Q: What does r2SCAN+rVV10//rev-vdW-DF2 give for the reaction cyclo[C(C(C)(CH2))CCHC(CH3)(O)CHCH]* + O* → cyclo[C(C(C)(CH2))CCC(CH3)(O)CHCH]* + OH* on Ru(10-11) (remark: the same calculation in rev-vdW-DF2 missed its lab check; the barrier may be too low, as DFT didn't follow the whole path)?
A: The activation energy Ea (reference: reactants adsorbed separately) is 1.70 eV.

Q: What does RPBE//rev-vdW-DF2 give for the reaction CH3* + O* → CH2* + OH* on the Mo(321) surface?
A: The activation energy Ea (reference: reactants adsorbed separately) is 1.33 eV.